Simulation summary

Within r2SCAN+rVV10, rock salt Zn0.67Mg0.33O with Zr on 2.08% of the cation sites and compensating vacancies on 2.08% of the cation sites (stress-free, one quasi-random Zn30Mg16ZrO48 cell) is found to have an effective coordination number around Zn of 5.9, an average length of bonds to Zn of 2.124 Å, an effective coordination number around Mg of 5.9, an average length of bonds to Mg of 2.102 Å, an effective coordination number around Zr of 5.9 and an average length of bonds to Zr of 2.096 Å.